crystal  theory  remark  ΔH(298 K) of reaction [eV]
reaction Rh(CH2CHCH2)(CO)2(g) + 21/2 H2O2(g) → Rh(s) + 5 CO2(g) + 13 H2O(g)  ωB97M(2) with measured sublimation enthalpies  the same calculation in ωB97M-V missed its lab check  -36.02